Computed values

Within r²SCAN, In$_5$La$_3$Ni (P$\bar{6}$2m) is found to have an absorption of a small sphere in water (400 to 700 nm) of 15 μm²/μm³ and an absorption of a small sphere in water (700 to 1350 nm) of 4.4 μm²/μm³.